{"compound": "rutile GeO2 (P42/mnm) with Nb on 2.08% of the Ge sites (7.5×10²⁰ cm⁻³)", "system": "periodic array of neutral dopants, at the undoped r2SCAN lattice, no spin-orbit coupling", "method": "LAK on r2SCAN geometries", "remark": "not checked against measurements", "first moment of the minority-spin Nb d-derived conduction-band level, measured from the VBM [eV]": 4.69, "minority-spin Nb d conduction-band level bottom above the VBM [eV]": 4.42, "E_top of the minority-spin Nb d conduction-band level − E_VBM [eV]": 4.93, "occupied fraction of the Nb d-derived minority-spin level inside the conduction band [%]": 0.0, "localisation on Nb of the minority-spin Nb d level resonant in the conduction band [%]": 66}